Within r²SCAN, tetragonal Ru3Rh2Si5 in #123 is found to have a density of 8.58 g/cm^3, a decomposition energy (negative if stable) of 151 meV per atom, an E_coh per atom of 5.89 eV atom⁻¹ and a DOS at the Fermi level of 0.43 per eV per atom.
hexagonal Rb4MnSe3 in #194 was studied in r²SCAN, where its maximum magnetic moment on an individual atom equals 4.16 μB, its Js equals 0.00 T and its E(lowest non-FM order) − E(FM) equals -1 meV per magnetic atom.
K2Ni3S2 in R-3m was studied in r²SCAN, where its total magnetic moment per atom equals 0.29 μB/atom.
monoclinic CsSbI6 in #15 was studied in r²SCAN+rVV10, where its total magnetic moment per atom equals 0.00 μB/atom.
hexagonal TiMoAl in #194 was studied in r²SCAN, where its density equals 6.08 g/cm^3, its decomposition energy (negative if stable) equals 62 meV per atom, its E_coh per atom equals 4.93 eV atom⁻¹ and its DOS at the Fermi level equals 0.53 per eV per atom.
trigonal CuCo2O3 in #156 was studied in HSE, where its total magnetic moment per atom equals 0.00 μB/atom.
alpha-manganese(II) selenide in #225 (start: HSE06) was studied in G₀W₀@HSE06, where its G0W0 quasiparticle band gap with an HSE06 starting point equals 2.66 eV, its minimum spin-conserving direct band gap (HSE06+G0W0) equals 3.24 eV, its spin splitting of the conduction band edge (HSE06+G0W0) equals 0.00 eV and its energy separation between spin-up and spin-down valence band maxima from one-shot GW on HSE06 equals 0.00 eV. When MnSe (Fm-3m) is measured, the band gap is 2.5 eV (NaCl type).
trigonal LaNi5H6 in #156 was studied in r²SCAN (remark: the magnetic order is undecided), where its total magnetic moment per atom equals 0.07 μB/atom.
Within r²SCAN+rVV10, orthorhombic Zr3O5Te in #59 is found to have a ΔHf of -3.31 eV atom⁻¹.
trigonal AlSbO3 in #163 was studied in r²SCAN+rVV10, where its ΔHf equals -2.41 eV atom⁻¹.
tetragonal BaV2H5O in #109 was studied in r²SCAN, where its ΔHf equals -0.81 eV atom⁻¹.
Within HSE, petedunnite (CaZnSi2O6) in C2/c is found to have a calculated E_gap of 6.18 eV.
Eu2GeO4 in I4/mmm was studied in r²SCAN+rVV10, where its density equals 8.22 g/cm^3, its E_coh per atom equals 5.61 eV atom⁻¹ and its DOS at the Fermi level equals 0.27 per eV per atom.
orthorhombic V5Re2B8 in #71 was studied in GGA-PBE, where its ΔHf equals -0.69 eV atom⁻¹.
Within r²SCANh, hexagonal CuSc3SiS7 in #173 is found to have a calculated E_gap of 2.51 eV.
Within r²SCAN, orthorhombic K3CrS4 in #42 is found to have a cell volume per atom of 27.7 Å3/atom.